r2SCAN+rVV10 predicts that AgAuCl6Cs2 (I4/mmm) has a main component Vzz of the EFG tensor at Au of -4.67 ×10²¹ V/m², an Au quadrupolar asymmetry parameter ηQ of 0.00, an Au quadrupolar coupling magnitude of 61.7 MHz and a max. NQR freq. (Au) of 30.9 MHz.
DFT-r2SCAN gives LaNi2Pt3 (P6/mmm) a main component Vzz of the EFG tensor at Pt of -24.6 ×10²¹ V/m² and a Pt quadrupolar asymmetry parameter ηQ of 0.44.
DFT-r2SCAN predicts that the 189Os Mössbauer spectrum of Ti2NiOsSb2 (I-42d) has an Os Mössbauer isomer shift with respect to the ¹⁸⁹Ir source of -0.33 mm/s, a quadrupolar coupling constant at the Os nucleus of 1.08 mm/s, a main component Vzz of the EFG tensor at Os of 1.52 ×10²¹ V/m² and an Os quadrupolar asymmetry parameter ηQ of 0.00.
DFT-r2SCAN predicts that recoil-free γ-ray resonance absorption by gold-197 in AuMoNi6 (P4/mmm) has an Au quadrupole splitting of 0.11 mm/s.